Simulation summary

[ωB97X-D3(BJ)] gaseous TeO(OH)2⁻, doublet, anion of: dihydroxooxotellurium: stockholder (Hirshfeld) charge on Te = 0.30 e, partial charge (Hirshfeld) of the lone O on central Te = -0.53 e, net charge of each hydroxo group from Hirshfeld population analysis = -0.39 e, spin population (Hirshfeld) of the tellurium atom = 0.64, Hirshfeld spin density on the terminal O of the central Te atom = 0.24, Hirshfeld spin per OH ligand = 0.06
[ωB97X-D3(BJ)] gaseous Te(NCO)2, name: bis(isocyanato)tellurium: stockholder (Hirshfeld) charge on Te = 0.41 e, Hirshfeld charge on each isocyanato ligand = -0.20 e